DFT results

Formula	System	Functional	Shortest C–Si bond length between adsorbate and surface [Å]	Shortest C–Pt bond length between adsorbate and surface [Å]	d_C–H of the adsorbed species [Å]
CH2 adsorbed on Si-terminated PtSi(011) (axes b < a < c) precovered with 3.8 CH3 per nm²	A = 1.58 nm²	rev-vdW-DF2	1.83	2.29	1.09